At the r2SCAN+D3(BJ) level, MgSc2Br6 (C2/m) shows a lattice parameter along the a axis of 14.42 Å, a cell length b of 3.751 Å, a c of 9.183 Å, a mass density of 4.145 g/cm^3, an average nearest-neighbor distance ⟨d$_{NN}$⟩ of 2.669 Å and a cell angle beta (conventional cell) of 106.7 degrees. At the DFT-r2SCAN level, an arsenic-on-tellurium substitution in Rb$_2$ZnTe$_2$ (Ibam) (1 in 12) shows a total spin moment per cell of 1 μB and a largest local magnetic moment (spin contribution) of 0.416 μB. At the GAM level, SrCoAsO$_6$(11$\bar{2}$0) surface (P312) (9.7 Å film) shows a net spin moment of 0.22 μB/atom. According to DFT-r2SCAN, a neutral Mg vacancy in Mg3BN3 (P63/m) (28-atom cell, from the pure elements) has a formation enthalpy of 5.32 eV. According to r2SCAN-L, an indium-on-zinc substitution (site 2 of 3) in Y$_6$Zn$_5$Sn (C2/m) (1 in 10) has a DOS within ~0.4 eV of E$_F$ of 0.687 states/eV per atom. According to DFT-PBEsol, UPO$_4$Cl (Cmcm) (remark: doubtful) has a DOS within ~0.4 eV of E$_F$ of 0.803 states/eV per atom and a near-E$_F$ spin polarization of 99.69 %. At the DFT-PBEsol level, Ca$_4$Nb$_4$SnGe$_3$ (Amm2) shows a mean atomic volume of 22.0 Å³ per atom. At the MACE-MPA-0 (machine-learned potential) level, MnCo$_4$Al$_5$(110) surface (P4/mmm) (4.0 Å film) shows a specific surface energy of 2.09 J/m². At the rev-vdW-DF2 level, Pb substituting for In in AgInTe2 (I-42d) (1 in 8) (remark: doubtful: it includes the strain energy of another functional's geometry) shows an energy of substitution of 0.77 eV. At the DFT (LDA) level, the (110) surface of BaMg3 (Fm-3m) (5.5 Å film) (remark: doubtful: it includes the strain energy of another functional's geometry) shows a specific surface energy of 0.55 J/m². According to TM, a sheet of NbS2 (R3m) (1 layer) (remark: doubtful: it includes the strain energy of another functional's geometry) has an enthalpy of formation of -1.08 eV atom⁻¹. According to DFT-HSE06, a sulfur-on-oxygen substitution (site 4 of 5) in KNb$_3$O$_8$ (Cmcm) (3.12% S) has a lattice parameter along the a axis of 3.770 Å, a cell length b of 21.53 Å, a c of 9.134 Å, a mean dopant–nearest-neighbour distance of 2.190 Å and a volumetric strain based on volume per atom of 1.712 %. According to HSE06+D3(BJ), NbPtS$_3$Se (Pm) has a mean atomic volume of 18.0 Å³ per atom. According to DFT-HSE06, a neutral vacancy on the molybdenum sublattice (next to 2 Mo and 6 Nb) in Nb$_5$W$_2$Mo$_5$ (C2/m) (36-atom cell, from the pure elements) (remark: doubtful: it includes the strain energy of another functional's geometry) has a formation enthalpy of 3.93 eV. According to MACE-MPA-0+D3(BJ) (machine-learned potential), BeHgS$_2$ (I$\bar{4}$2d) has a mean atomic volume of 18.7 Å³ per atom. According to r2SCAN+D3(BJ), Nb$_2$WMoS$_8$ (Pm) has a lattice parameter along the a axis of 5.653 Å, a cell length b of 3.259 Å and a c of 12.18 Å.